Calculated properties

Within r²SCAN on r²SCAN+rVV10 geometries, a Cl atom (bonded to Si; 1.9 Å above the adsorbate-free surface's top heavy atom) of intact adsorbed SiCl4 on bare monoclinic ZrO2(-111) (coverage 0.75 per nm²) (remark: at best metastable, as a reacted form is lower) is found to have a Bader charge on Cl in the ground state of -0.75 e, a Bader charge on core-ionised Cl, counting the hole's positive charge of 0.00 e and a Bader electron gain ΔN of the adsorbate in response to core ionization (overestimates the transferred charge) of 0.14.
Within optB88-vdW//rev-vdW-DF2, CH<sub>3</sub>CH<sub>2</sub>OH* → CH<sub>3</sub>CH<sub>2</sub>O* + H* on Rh(111) at a MeCp precoverage of 1.9 nm⁻² (surface cell area 1.57 nm²) (remark: the same calculation in rev-vdW-DF2 missed its lab check on clean surfaces' barriers) is found to have a transition-state energy relative to the adsorbed reactant of 0.64 eV and an E<sub>a</sub> of the reverse step, with the products adsorbed apart as the reference of 0.75 eV.
The band of the symmetric Ge-H stretch of GeH2 bonded to two Ge (one mode per cell) at the reacting site after the step Ge2H6(g) → Ge2H5* + H* (at the two atoms of one dimer (bare Ge and bare Ge)) on silicon (001) (clean, 2x1 reconstruction) (cell area 2.4 nm²) was studied in PBEsol (remark: not checked against measurements; the product may have lower forms; rough, from few k-points), where its infrared band strength per cell, summed over the two in-plane axes equals 110 km/mol.
Within PBEsol ΔSCF on r²SCAN geometries, Sc on Si's site next to interstitial O in 4H-SiC (P63mc) (4H polytype, charge -1, on the Si site with 4 C at 1.88 to 1.89 Å and the C site with 4 Si at 1.89 Å, atom: Sc with 1 O at 2.00 Å and 5 C at 2.12 to 2.90 Å, part of the defect) (remark: such values missed their lab check, which had only other elements) is found to have a Sc 2p core-level binding energy shift relative to substitutional Sc on the Si site in charge state -1 of -0.30 eV.